Simulation summary

According to HSE06, Zn8N4HF3 (space group C222) has an avg. distance from H to its 4 NNs of 2.030 Å.